Calculated properties

(111)-oriented aluminum with 3.6 × 10¹⁴ chlorine atoms/cm² added to its bare surface, recoil ejection of Cl from the surface, outward normal impulse on an outermost chlorine atom bound to 1 surface aluminum atom, recoil energy 4.139 eV, one trajectory in a 0.83 nm² simulation cell at 0 K by r2SCAN molecular dynamics => angle of its flight from the normal (as the fragment of 1 Cl and 1 Al comes clear) 41 degrees, kinetic energy of its lateral motion (as the fragment of 1 Cl and 1 Al comes clear) 0.13 eV, kinetic energy of its rotation and vibration (as the fragment of 1 Cl and 1 Al comes clear) 1.07 eV, kinetic energy of the slab (as the fragment of 1 Cl and 1 Al comes clear) 0.37 eV, largest displacement in the slab (as the fragment of 1 Cl and 1 Al comes clear) 0.56 Å
α-Al2O3(0001) after fluorination, with 15.3 bridging F per nm², recoil ejection of Al from the surface, 1.37 nm² slab at 0 K, Al launched at 16.96 eV along the outward normal from 2.89 Å below the top atom, 6 bonds to substrate O, single run by r2SCAN molecular dynamics => emission angle θ with respect to the surface normal as the AlF3 comes clear 0 °, in-plane translational energy of AlF3 on leaving the surface 0.00 eV, E_kin (rot. + vib.) of the outgoing AlF3 as it escapes the surface 0.86 eV, slab kinetic energy as AlF3 clears the surface 2.81 eV, largest substrate-atom displacement u_max at the instant the emitted AlF3 gets clear 0.68 angstrom
fluorinated rutile GeO2(110), with 5.6 terminal F and 5.6 bridging F per nm², recoil ejection of Ge from the surface, one trajectory following a 17.16 eV push of Ge directly away from the surface along its normal, 4 Ge-O and 2 Ge-F bonds holding it, 1.96 Å beneath the uppermost atom, 1.07 nm² cell at 0 K by r2SCAN molecular dynamics => emission angle θ with respect to the surface normal as the GeF2 comes clear 6 °, in-plane translational energy of GeF2 on leaving the surface 0.02 eV, E_kin (rot. + vib.) of the outgoing GeF2 as it escapes the surface 0.17 eV, slab kinetic energy as GeF2 clears the surface 2.47 eV, largest substrate-atom displacement u_max at the instant the emitted GeF2 gets clear 0.38 angstrom
(110)-oriented molybdenum with 10.7 × 10¹⁴ hydrogen atoms/cm² added to its bare surface, recoil ejection of MoH from the surface, MoH incl. shared ligands, outward surface-normal recoil of 8.915 eV (one trajectory), 10 Mo-Mo, 2 Mo-H, 2 H-Mo surface bonds, Mo 1.06 Å below the top atom, 0.84 nm² cell, 0 K by r2SCAN molecular dynamics => off-normal flight angle at the point of Mo escape 22 °, surface-parallel component of the Mo kinetic energy at escape 0.09 eV, E_kin of the slab at the instant the ejected Mo clears the surface 0.41 eV, max. displacement in the slab as the Mo gets clear 0.33 angstrom
Cl-passivated 2×1 Ge(100) surface with each dimer atom capped by a single Cl, recoil ejection of GeCl from the surface, single MD trajectory, GeCl launched as one body with 6.356 eV at 25° to the outward normal in a random unobstructed azimuth, anchored by 3 Ge-Ge bonds, Ge 2.03 Å under the highest atom, 1.28 nm² cell, 0 K by r2SCAN molecular dynamics => emission angle θ with respect to the surface normal as the GeCl2 comes clear 44 °, in-plane translational energy of GeCl2 on leaving the surface 0.41 eV, E_kin (rot. + vib.) of the outgoing GeCl2 as it escapes the surface 0.36 eV, slab kinetic energy as GeCl2 clears the surface 0.58 eV, largest substrate-atom displacement u_max at the instant the emitted GeCl2 gets clear 1.46 angstrom